crystal	space group	case	functional	average DOS within approximately ±0.4 eV of the Fermi level [states/eV per atom]
Sc3Pd2Ge4	C2/m	Al substituting for Ge (9-fold site), 1 in 12	DFT (PBEsol)	0.470